Calculated properties

When the aqueous conversion of [Sc(C3H2O4)2(H2O)2]⁻ (octahedral, singlet, ligand bound by 4 carboxyl O) to [Sc(C3H2O4)2(H2O)3]⁻ (pentagonal bipyramidal, singlet, ligand bound by 4 carboxyl O) (balanced by liquid water; ligand, in any protonation state: malonate) is calculated with PBE0-D3(BJ)/SMD//B3LYP-D4 with no outer waters (remark: not checked against measurements), the standard Gibbs free energy change at 25 °C is 33.7 kJ/mol.

When the aqueous conversion of [Cr(C2H3O2)2(H2O)4]⁺ (octahedral, quartet, ligand bound by 2 carboxyl O) to [Cr(C2H3O2)2(H2O)3]⁺ (octahedral, quartet, ligand bound by 3 carboxyl O) (balanced by liquid water; ligand, in any protonation state: acetate) is calculated with ωB97M-V/SMD//B3LYP-D4 with no outer waters (remark: not checked against measurements), the standard Gibbs free energy change at 25 °C is 8.3 kJ/mol.

We ran r2SCAN-D4/SMD//B3LYP-D4 with no outer waters on the aqueous conversion of [Cr(C2HO4)(H2O)4]²⁺ (octahedral, quartet, ligand bound by 2 carboxyl O, protonated at carboxyl O) to [Cr(C2HO4)(H2O)5]²⁺ (octahedral, quartet, ligand bound by 1 carboxyl O, protonated at carboxyl O) (balanced by liquid water; ligand, in any protonation state: oxalate) (remark: not checked against measurements) and found that its standard Gibbs free energy change at 25 °C is -3.1 kJ/mol.

We ran ωB97M-V/SMD//B3LYP-D4 with 12 explicit outer waters and a learned potential's vibrations on the aqueous conversion of [V(C6H4O2)(H2O)4]⁺ (octahedral, triplet, ligand bound by 2 phenolic O) to [V(C6H5O2)(OH)(H2O)4]⁺ (octahedral, triplet, ligand bound by 1 phenolic O, protonated at phenolic O) (balanced by liquid water; ligand, in any protonation state: catecholate) (remark: not checked against measurements; unsure by about 10 kJ/mol) and found that its standard Gibbs free energy change at 25 °C is 46.0 kJ/mol.

We ran r2SCAN-D4/SMD//B3LYP-D4 with no outer waters on the aqueous conversion of [Sr(C4H5O6)(H2O)7]⁺ (dodecahedral, singlet, ligand bound by 1 carboxyl O, protonated at alcohol O ×2 and carboxyl O) to [Sr(C4H5O6)(H2O)6]⁺ (capped square antiprismatic, singlet, ligand bound by 2 alcohol OH and 1 carboxyl O, protonated at carboxyl O and coordinated alcohol O ×2) (balanced by liquid water; ligand, in any protonation state: L-tartrate) (remark: not checked against measurements) and found that its standard Gibbs free energy change at 25 °C is 15.5 kJ/mol.

When the aqueous conversion of [Fe(C6H12NO4)(H2O)2]²⁺ (octahedral, sextet, ligand bound by 2 alcohol OH, 1 amine N and 1 carboxyl O, protonated at coordinated alcohol O ×2) to [Fe(C6H13NO4)(OH)(H2O)4]²⁺ (octahedral, sextet, ligand bound by 1 carboxyl O, protonated at alcohol O ×2 and amine N) (balanced by liquid water; ligand, in any protonation state: bicinate) is calculated with ωB97M-V/SMD//B3LYP-D4 with 12 explicit outer waters and a learned potential's vibrations (remark: not checked against measurements; unsure by about 10 kJ/mol), the standard Gibbs free energy change at 25 °C is 21.0 kJ/mol.

When the aqueous conversion of [InBr2(H2O)4]⁺ (octahedral, singlet) to [InBr2(H2O)5]⁺ (pentagonal bipyramidal, singlet) (water in the balanced reaction taken as liquid) is calculated with PBE0-D3(BJ)/SMD//B3LYP-D4 with no outer waters (remark: not checked against measurements), the standard Gibbs free energy change at 25 °C is 29.3 kJ/mol.

When the aqueous conversion of [Y(C2H7O7P2)(H2O)6]²⁺ (square antiprismatic, singlet, ligand bound by 2 phosphoryl O, protonated at alcohol O and phosphoryl O ×3) to [Y(C2H7O7P2)(H2O)8]²⁺ (capped square antiprismatic, singlet, ligand bound by 1 phosphoryl O, protonated at alcohol O and phosphoryl O ×3) (balanced by liquid water; ligand, in any protonation state: 1-hydroxyethane-1,1-diphosphonate) is calculated with PBE0-D3(BJ)/SMD//B3LYP-D4 with no outer waters (remark: not checked against measurements), the standard Gibbs free energy change at 25 °C is 31.1 kJ/mol.

When the aqueous conversion of [La(SO4)(OH)(H2O)6] (distorted dodecahedral, singlet, ligand bound by 1 sulfuryl O) to [La(SO4)(OH)(H2O)4] (octahedral, singlet, ligand bound by 1 sulfuryl O) (balanced by liquid water; ligand, in any protonation state: sulfate) is calculated with ωB97M-V/SMD//B3LYP-D4 with no outer waters (remark: not checked against measurements), the standard Gibbs free energy change at 25 °C is -0.6 kJ/mol.

When the aqueous conversion of [Ge(H2PO4)2(OH)3]⁻ (trigonal bipyramidal, singlet, ligand bound by 2 phosphoryl O, protonated at phosphoryl O ×4) to [Ge(HPO4)(H2PO4)(OH)2(H2O)]⁻ (trigonal bipyramidal, singlet, ligand bound by 2 phosphoryl O, protonated at phosphoryl O ×3) (balanced by liquid water; ligand, in any protonation state: phosphate) is calculated with LC-ωPBE-D3(BJ)/SMD//B3LYP-D4 with no outer waters (remark: not checked against measurements), the standard Gibbs free energy change at 25 °C is -0.6 kJ/mol.

We ran LC-ωPBE-D3(BJ)/SMD//B3LYP-D4 with no outer waters on the aqueous conversion of [NbO(H3SiO4)2(OH)(H2O)2] (distorted octahedral, singlet, ligand bound by 2 O, protonated at O ×6) to [NbO(H3SiO4)2(OH)(H2O)] (square pyramidal, singlet, ligand bound by 2 O, protonated at O ×6) (balanced by liquid water; ligand, in any protonation state: silicate) (remark: not checked against measurements) and found that its standard Gibbs free energy change at 25 °C is 3.3 kJ/mol.

When the aqueous conversion of [CeF4(OH)(H2O)2]⁻ (pentagonal bipyramidal, singlet) to [CeF4(OH)(H2O)]⁻ (octahedral, singlet) (water in the balanced reaction taken as liquid) is calculated with PBE0-D3(BJ)/SMD//B3LYP-D4 with no outer waters (remark: not checked against measurements), the standard Gibbs free energy change at 25 °C is -20.2 kJ/mol.

We ran ωB97M-V/SMD//B3LYP-D4 with 12 explicit outer waters and a learned potential's vibrations on the aqueous conversion of [Hf(C6H4O2)(OH)(H2O)4]⁺ (pentagonal bipyramidal, singlet, ligand bound by 2 phenolic O) to [Hf(C6H4O2)(OH)(H2O)5]⁺ (dodecahedral, singlet, ligand bound by 2 phenolic O) (balanced by liquid water; ligand, in any protonation state: catecholate) (remark: not checked against measurements; unsure by about 10 kJ/mol) and found that its standard Gibbs free energy change at 25 °C is 13.0 kJ/mol.

We ran ωB97M-V/SMD//B3LYP-D4 with 12 explicit outer waters and a learned potential's vibrations on the aqueous conversion of [Ti(C6H4O2)(OH)(H2O)4]⁺ (pentagonal bipyramidal, singlet, ligand bound by 2 phenolic O) to [Ti(C6H5O2)(OH)2(H2O)3]⁺ (octahedral, singlet, ligand bound by 1 phenolic O, protonated at phenolic O) (balanced by liquid water; ligand, in any protonation state: catecholate) (remark: not checked against measurements; unsure by about 10 kJ/mol) and found that its standard Gibbs free energy change at 25 °C is 9.0 kJ/mol.

When the aqueous conversion of [Cu(C7H6N2)(H2O)5]²⁺ (octahedral, doublet, ligand bound by 1 ring N, protonated at ring N) to [Cu(C7H6N2)(H2O)4]²⁺ (square pyramidal, doublet, ligand bound by 1 ring N, protonated at ring N) (balanced by liquid water; ligand, in any protonation state: benzimidazole) is calculated with PBE0-D3(BJ)/SMD//B3LYP-D4 with no outer waters (remark: not checked against measurements), the standard Gibbs free energy change at 25 °C is -0.3 kJ/mol.

When the aqueous conversion of [Bi(C5H7O2)(OH)(H2O)2]⁺ (roughly square pyramidal, singlet, ligand bound by 2 carbonyl O) to [Bi(C5H7O2)(OH)(H2O)3]⁺ (pentagonal pyramidal, singlet, ligand bound by 2 carbonyl O) (balanced by liquid water; ligand, in any protonation state: acetylacetonate) is calculated with ωB97M-V/SMD//B3LYP-D4 with no outer waters (remark: not checked against measurements), the standard Gibbs free energy change at 25 °C is 1.8 kJ/mol.